| formula | system | theory | remark | mean C-Ti bond length to the surface [Å] | mean N-Ti bond length to the surface [Å] | average Bader charge on each molecule's largest adsorbed fragment [e] | μ_cell(inhibited) − μ_cell(uninhibited), positive for the positive end outward [e Å] |
|---|---|---|---|---|---|---|---|
| bare TiN(100) surface | full inhibitor layer of (dimethylamino)trimethylsilane (bound by SiMe3(NMe2) → SiC5H14N* + ½ H2), 1.78 nm² supercell, coverage of 2.2 molecules/nm² | r²SCAN+rVV10 | its electronic state is in doubt; this layer may not form | 2.22 | 2.41 | -0.61 | 0.04 |